{"formula": "ordered Mg0.5Zn0.5Se", "sg": "P-4m2", "case": "Ti atom occupying a Zn lattice site, chemically ordered alloy", "xc": "r²SCAN+rVV10", "Bader charge of the Ti atom (defect charge +2) [e]": 1.74, "Bader charge of the Ti atom (defect charge +1) [e]": 1.60, "Bader charge of the Ti atom (defect charge 0) [e]": 1.35}